P (phosphorus) [P-3m1, #164], electrons as charge carriers by r2SCAN + SOC (remark: The undoped crystal's own electrons and holes change the coefficient by 10 μV/K or more up to 10¹⁹ per cm³ at 600 K and up to 10²⁰ at 900 K, and the second set's often at heavier doping and lower temperature too. Those values hang on the gap, and on giving electrons and holes the same relaxation time. r2SCAN usually makes a gap too narrow. HSE06 gives these bands a gap of 0.81 eV) => S (300 K, doping 1e+18 cm⁻³) -513 μV K⁻¹, S (300 K, doping 1e+19 cm⁻³) -320 μV K⁻¹, S (300 K, doping 1e+20 cm⁻³) -144 μV K⁻¹, S (300 K, doping 1e+21 cm⁻³) -54 μV K⁻¹
Al1 Cd1 S1 Sb1 [R3m, #160], holes by r2SCAN + SOC (remark: The undoped crystal's own electrons and holes change the coefficient by 10 μV/K or more up to 10¹⁸ per cm³ at 600 K and up to 10¹⁹ at 900 K, and the second set's often at heavier doping and lower temperature too. Those values hang on the gap, and on giving electrons and holes the same relaxation time. r2SCAN usually makes a gap too narrow. HSE06 gives these bands a gap of 0.83 eV) => S (300 K, doping 1e+18 cm⁻³) 376 μV K⁻¹, S (300 K, doping 1e+19 cm⁻³) 192 μV K⁻¹, S (300 K, doping 1e+20 cm⁻³) 72 μV K⁻¹, S (300 K, doping 1e+21 cm⁻³) 29 μV K⁻¹
Sr10(PO4)6S [P-3], holes by HSE06 + SOC (remark: The holes are so heavy that they may hop rather than move in bands, which the calculation assumes) => S (300 K, doping 1e+18 cm⁻³) 727 μV K⁻¹, S (300 K, doping 1e+19 cm⁻³) 528 μV K⁻¹, S (300 K, doping 1e+20 cm⁻³) 330 μV K⁻¹, S (300 K, doping 1e+21 cm⁻³) 128 μV K⁻¹
Al2GeO [I-42d], holes by r2SCAN + SOC (remark: The undoped crystal's own electrons and holes change the coefficient by 10 μV/K or more up to 10²⁰ per cm³ at 300 K, up to 10²¹ at 600 K and up to 10²¹ at 900 K, and the second set's often at heavier doping and lower temperature too. Those values hang on the overlap, and on giving electrons and holes the same relaxation time. r2SCAN can close a real gap. HSE06 gives these bands no gap) => S (300 K, doping 1e+18 cm⁻³) 11 μV K⁻¹, S (300 K, doping 1e+19 cm⁻³) 11 μV K⁻¹, S (300 K, doping 1e+20 cm⁻³) 14 μV K⁻¹, S (300 K, doping 1e+21 cm⁻³) 21 μV K⁻¹
cubic double perovskite Ba$_{2}$ZnUO$_{6}$, electrons as charge carriers by HSE06 + SOC (remark: The electrons are so heavy that they may hop rather than move in bands, which the calculation assumes) => S (300 K, doping 1e+18 cm⁻³) -814 μV K⁻¹, S (300 K, doping 1e+19 cm⁻³) -616 μV K⁻¹, S (300 K, doping 1e+20 cm⁻³) -417 μV K⁻¹, S (300 K, doping 1e+21 cm⁻³) -213 μV K⁻¹
Ag2 Be1 Se4 Sn1 [I-4, #82], electrons as charge carriers by r2SCAN + SOC (remark: The undoped crystal's own electrons and holes change the coefficient by 10 μV/K or more up to 10¹⁸ per cm³ at 900 K, and the second set's often at heavier doping and lower temperature too. Those values hang on the gap, and on giving electrons and holes the same relaxation time. r2SCAN usually makes a gap too narrow. HSE06 gives these bands a gap of 1.39 eV) => S (300 K, doping 1e+18 cm⁻³) -237 μV K⁻¹, S (300 K, doping 1e+19 cm⁻³) -86 μV K⁻¹, S (300 K, doping 1e+20 cm⁻³) -34 μV K⁻¹
CdCN$_{3}$H$_{6}$Br$_{3}$ (guanidinium tribromocadmate) [C2/c, #15], holes by r2SCAN + SOC => S (300 K, doping 1e+18 cm⁻³) 717 μV K⁻¹, S (300 K, doping 1e+19 cm⁻³) 518 μV K⁻¹, S (300 K, doping 1e+20 cm⁻³) 320 μV K⁻¹, S (300 K, doping 1e+21 cm⁻³) 115 μV K⁻¹
Mg2 Nb2 O7 [C2/m, #12], electrons as charge carriers by r2SCAN + SOC => S (300 K, doping 1e+18 cm⁻³) -607 μV K⁻¹, S (300 K, doping 1e+19 cm⁻³) -409 μV K⁻¹, S (300 K, doping 1e+20 cm⁻³) -219 μV K⁻¹, S (300 K, doping 1e+21 cm⁻³) -72 μV K⁻¹
orthorhombic lithium indium sulfide, holes by HSE06 + SOC => S (300 K, doping 1e+18 cm⁻³) 582 μV K⁻¹, S (300 K, doping 1e+19 cm⁻³) 386 μV K⁻¹, S (300 K, doping 1e+20 cm⁻³) 204 μV K⁻¹, S (300 K, doping 1e+21 cm⁻³) 83 μV K⁻¹
Ag1 Ga1 Ge1 Se4 [I-4, #82], electrons as charge carriers by r2SCAN + SOC => S (300 K, doping 1e+18 cm⁻³) -309 μV K⁻¹, S (300 K, doping 1e+19 cm⁻³) -136 μV K⁻¹, S (300 K, doping 1e+20 cm⁻³) -76 μV K⁻¹, S (300 K, doping 1e+21 cm⁻³) -49 μV K⁻¹
La$_{2}$O$_{2}$(CO$_{3}$) (lanthanum dioxycarbonate) [C2/c, #15], electrons as charge carriers by r2SCAN + SOC => S (300 K, doping 1e+18 cm⁻³) -605 μV K⁻¹, S (300 K, doping 1e+19 cm⁻³) -407 μV K⁻¹, S (300 K, doping 1e+20 cm⁻³) -218 μV K⁻¹, S (300 K, doping 1e+21 cm⁻³) -68 μV K⁻¹
CoPS (cobalt phosphosulfide) [Pbca, #61], electrons as charge carriers by r2SCAN + SOC (remark: The undoped crystal's own electrons and holes change the coefficient by 10 μV/K or more up to 10¹⁸ per cm³ at 900 K, and the second set's often at heavier doping and lower temperature too. Those values hang on the gap, and on giving electrons and holes the same relaxation time. r2SCAN usually makes a gap too narrow. HSE06 gives these bands a gap of 1.88 eV) => S (300 K, doping 1e+18 cm⁻³) -613 μV K⁻¹, S (300 K, doping 1e+19 cm⁻³) -416 μV K⁻¹, S (300 K, doping 1e+20 cm⁻³) -228 μV K⁻¹, S (300 K, doping 1e+21 cm⁻³) -111 μV K⁻¹